DFT results

When CaPd5In7 (Imm2) is calculated with r2SCAN, the lightness in the CIE L*a*b* color space is 81, the colour parameter a* is 3, the CIE 1976 b* coordinate is 6 and the chroma C* is 7.
When C6H18Cl2CoN18O4 (P1) is calculated with r2SCAN+rVV10, the saturation magnetization is 0.026 T.
When CsLi2NbS4 (I-42m) is calculated with HSE06, the calculated smallest valence-to-conduction band separation at the same k-point is 3.06 eV and the calculated Eg (with SOC) is 3.00 eV.
When MnNbS4 (P2/m) is calculated with r2SCAN+rVV10, the on-site magnetic moment m_Mn is 3.39 μ_B and the on-site magnetic moment m_Nb is 0.22 μ_B.
We ran r2SCAN on ScIrGa3 (Pm-3m) and found that its DOS(EF) is 0.37 per eV per atom.
We ran r2SCAN on TaNb5Sn2 (P-4m2) and found that its B0 is 175 GPa.
We ran r2SCAN+U+rVV10 on Rb2CuMnCl5 (Cmc21) and found that its ΔEf is -1.67 eV atom⁻¹.
We ran r2SCAN on Y2Pt4Ga3Sn (P-4m2) and found that its ε1 at 633 nm is -3.2 and its ε2 at 633 nm is 14.
When FeRhPt2 (P4/mmm) is calculated with r2SCAN, the average volume per atom is 14.3 A^3/atom.
We ran r2SCAN on BaRh3Si2 (P6/mmm) and found that its ε1 at 633 nm is -3.3 and its ε2 at 633 nm is 18.
We ran r2SCAN on FeNi5Pt2 (Pbam) and found that its Fe 3d electron count per atom (filled states) is 6.5, its DOS-weighted average of E − EF over occupied Fe 3d states is -3.71 eV, its Ni 3d electron count per atom (filled states) is 8.8, its DOS-weighted average of E − EF over occupied Ni 3d states is -2.16 eV, its Pt 5d electron count per atom (filled states) is 9.1 and its DOS-weighted average of E − EF over occupied Pt 5d states is -4.01 eV.
We ran r2SCAN on potassium tetratitanate (C2/m) and found that its B0 is 78 GPa.
We ran r2SCAN+rVV10 on C11H8N2S (P21) and found that its ΔE(VB1–VB2) is 0.02 eV.
When double perovskite Eu2NiMnO6 is calculated with r2SCAN+U, the valence-band effective DOS at 300 K is 3.1e+19 cm^-3, the valence-band separation Ev1 − Ev2 within the VBM spin channel is 0.00 eV and the magnitude of the VBM offset between spin channels is 0.62 eV.
We ran r2SCAN on Nb5Ni4As4 (I4/m) and found that its unscreened Drude ħω_p is 2.25 eV, its smallest eigenvalue of the unscreened plasma frequency tensor is 2.19 eV, its energy of the lowest plasmon mode is 21.24 eV, its solar absorptance of an opaque sample is 44 %, its luminous transmittance T_lum for a 10 nm thin film is 21 % and its spectral extent of optical hyperbolicity is 0.00 eV.
When Ag3Po2Cl2 (C2/m) is calculated with r2SCAN+rVV10, the ε1 at 633 nm is 8.2 and the ε2 at 633 nm is 7.5.